Computed values

formula & space group & theory & result \\
\hline
Y$_{2}$Cu$_{4}$SnGe$_{3}$ & #115 & r2SCAN & number of electrons in occupied 4d states per Y atom 2.1; centroid of the occupied Y 4d PDOS (E$_{F}$ = 0) -2.63 eV; number of electrons in occupied 3d states per Cu atom 9.7; centroid of the occupied Cu 3d PDOS (E$_{F}$ = 0) -3.58 eV; number of electrons in occupied 5s states per Sn atom 1.4; centroid of the occupied Sn 5s PDOS (E$_{F}$ = 0) -7.96 eV \\
Pb$_{3}$SnBr$_{6}$Cl$_{2}$ & #12 & r2SCAN+rVV10 & number of electrons in occupied 6s states per Pb atom 2.0; centroid of the occupied Pb 6s PDOS (E$_{VBM}$ = 0) -6.98 eV; number of electrons in occupied 6p states per Pb atom 1.3; number of electrons in occupied 5s states per Sn atom 2.0; centroid of the occupied Sn 5s PDOS (E$_{VBM}$ = 0) -4.93 eV; number of electrons in occupied 5p states per Sn atom 1.4 \\
C$_{12}$H$_{7}$ClFN$_{3}$ & #2 & r2SCAN+rVV10 & number of electrons in occupied 3p states per Cl atom 5.0; centroid of the occupied Cl 3p PDOS (E$_{VBM}$ = 0) -3.64 eV; number of electrons in occupied 2p states per F atom 5.3; centroid of the occupied F 2p PDOS (E$_{VBM}$ = 0) -6.27 eV \\
ErScO2Te & P21/m & r2SCAN & number of electrons in occupied 5d states per Er atom 1.5; centroid of the occupied Er 5d PDOS (E$_{VBM}$ = 0) -4.54 eV; number of electrons in occupied 3d states per Sc atom 1.3; centroid of the occupied Sc 3d PDOS (E$_{VBM}$ = 0) -4.44 eV; number of electrons in occupied 2p states per O atom 4.9; centroid of the occupied O 2p PDOS (E$_{VBM}$ = 0) -4.76 eV \\
Gd3Pt2Tl3 & P-62m & r2SCAN & number of electrons in occupied 5d states per Gd atom 2.1; centroid of the occupied Gd 5d PDOS (E$_{F}$ = 0) -2.68 eV; number of electrons in occupied 4f states per Gd atom 7.1; centroid of the occupied Gd 4f PDOS (E$_{F}$ = 0) -5.48 eV; number of electrons in occupied 5d states per Pt atom 9.0; centroid of the occupied Pt 5d PDOS (E$_{F}$ = 0) -3.39 eV \\
Zn$_{2}$GeF$_{8}$ & #12 & r2SCAN & number of electrons in occupied 2p states per F atom 5.7; centroid of the occupied F 2p PDOS (E$_{VBM}$ = 0) -2.53 eV \\
GdCuZn$_{2}$ & #63 & r2SCAN & number of electrons in occupied 3d states per Zn atom 9.9; centroid of the occupied Zn 3d PDOS (E$_{F}$ = 0) -7.36 eV \\
ThNi$_{2}$Zn & #166 & r2SCAN & number of electrons in occupied 6d states per Th atom 3.2; centroid of the occupied Th 6d PDOS (E$_{F}$ = 0) -2.70 eV; number of electrons in occupied 5f states per Th atom 0.6; centroid of the occupied Th 5f PDOS (E$_{F}$ = 0) -1.89 eV; number of electrons in occupied 3d states per Ni atom 8.9; centroid of the occupied Ni 3d PDOS (E$_{F}$ = 0) -2.12 eV \\
Sm$_{3}$Ga$_{5}$O$_{12}$ & #230 & r2SCAN & number of electrons in occupied 5d states per Sm atom 1.2; centroid of the occupied Sm 5d PDOS (E$_{VBM}$ = 0) -2.26 eV; number of electrons in occupied 4s states per Ga atom 0.5; centroid of the occupied Ga 4s PDOS (E$_{VBM}$ = 0) -5.25 eV; number of electrons in occupied 4p states per Ga atom 0.8; centroid of the occupied Ga 4p PDOS (E$_{VBM}$ = 0) -2.93 eV \\
Tl$_{2}$DyBiSe$_{4}$ & #10 & r2SCAN+rVV10 & number of electrons in occupied 6p states per Bi atom 2.3; number of electrons in occupied 4p states per Se atom 4.6; centroid of the occupied Se 4p PDOS (E$_{VBM}$ = 0) -2.56 eV \\
Pt$_{2}$ZnAl$_{2}$ & #127 & r2SCAN & number of electrons in occupied 5d states per Pt atom 9.1; centroid of the occupied Pt 5d PDOS (E$_{F}$ = 0) -4.51 eV; number of electrons in occupied 3d states per Zn atom 10; centroid of the occupied Zn 3d PDOS (E$_{F}$ = 0) -7.94 eV; number of electrons in occupied 3p states per Al atom 2.4; centroid of the occupied Al 3p PDOS (E$_{F}$ = 0) -4.88 eV \\
BaZnCr$_{2}$O$_{8}$ & #148 & r2SCAN & number of electrons in occupied 2p states per O atom 4.8; centroid of the occupied O 2p PDOS (E$_{VBM}$ = 0) -2.15 eV \\
MgZr$_{5}$Co$_{6}$ & #71 & r2SCAN & number of electrons in occupied 4d states per Zr atom 3.2; centroid of the occupied Zr 4d PDOS (E$_{F}$ = 0) -2.39 eV; number of electrons in occupied 3d states per Co atom 7.8; centroid of the occupied Co 3d PDOS (E$_{F}$ = 0) -2.18 eV \\
NaCl·2H$_{2}$O & #14 & r2SCAN+rVV10 & number of electrons in occupied 2p states per O atom 5.0; centroid of the occupied O 2p PDOS (E$_{VBM}$ = 0) -3.14 eV; number of electrons in occupied 1s states per H atom 0.4; centroid of the occupied H 1s PDOS (E$_{VBM}$ = 0) -6.03 eV; number of electrons in occupied 3p states per Cl atom 5.7; centroid of the occupied Cl 3p PDOS (E$_{VBM}$ = 0) -0.37 eV \\
KSrUBr6 & P-31c & r2SCAN+U & number of electrons in occupied 3p states per K atom 6.0; centroid of the occupied K 3p PDOS (E$_{VBM}$ = 0) -14.11 eV; number of electrons in occupied 6d states per U atom 1.7; number of electrons in occupied 5f states per U atom 3.2; centroid of the occupied U 5f PDOS (E$_{VBM}$ = 0) -0.06 eV; number of electrons in occupied 4p states per Br atom 5.5 \\
C$_{18}$H$_{18}$N$_{2}$O$_{6}$ & #2 & r2SCAN+rVV10 & number of electrons in occupied 2p states per C atom 2.7; centroid of the occupied C 2p PDOS (E$_{VBM}$ = 0) -4.74 eV; number of electrons in occupied 1s states per H atom 0.7; centroid of the occupied H 1s PDOS (E$_{VBM}$ = 0) -5.32 eV; number of electrons in occupied 2p states per O atom 4.7; centroid of the occupied O 2p PDOS (E$_{VBM}$ = 0) -3.16 eV \\